Calculations on GeRu2O6 (space group P21/c) with r2SCAN yield a ρ of 6.74 g/cm³, an energy relative to competing phases of 6 meV/atom and an energy of cohesion of 5.12 eV per atom.

Calculations on NiZrWN4 (space group Pnma) with r2SCAN yield a net magnetization of 0.00 μB per atom.

With r2SCAN+rVV10, we obtain for InTe (space group P63/mmc) a net magnetization of 0.00 μB per atom.

Calculations on Ba3RuNb4O15 (space group P4/mbm) with r2SCAN yield a shear modulus of 89 GPa and a Young's modulus (Y) of 227 GPa.

Calculations on Bi2TeS2 (space group Pnma) with r2SCAN+rVV10 yield a volume of 28.8 Å³/atom.

Calculations on MnThN3 (space group Pm-3m) (double counting: following, bands: pbesol, kelvin: 600) with PBEsol+DMFT at 600 K, paramagnetic yield a band gap of the paramagnetic state from DMFT of 0.0 eV, a DMFT mass enhancement of 2.79, a γ_DMFT per f.u. of 35.5 mJ/(mol K²), a DMFT long-time local moment along one axis in the paramagnetic state, maximum over sites of 1.61 μ_B and a largest DMFT instantaneous local moment m_inst along the spin quantisation axis of 2.37 μ_B.

With r2SCAN, we obtain for SrGe4 (space group R-3m) a volume of 24.6 Å³/atom.

With HSE06, we obtain for CaBiSiO4Cl (space group P2/c) a calculated E_g (direct) of 3.97 eV.